According to r2SCAN meta-GGA, MgYZn2Pb (space group I-4m2) has a ΔEf of -0.3 eV per atom.
At the HSE06 hybrid DFT level, ordered Cd0.5Hg0.5S (space group P-4m2) (at 8 GPa) shows an a-axis length of 4.040 Å, a c lattice constant of 11.35 Å, a crystallographic density Dx of 6.763 g/cc, a ⟨dNN⟩ of 2.466 Å, a minimum first-shell coordination distance d_min of Cd of 2.459 Å and a longest center-to-vertex distance in the Cd coordination polyhedron of 2.461 Å.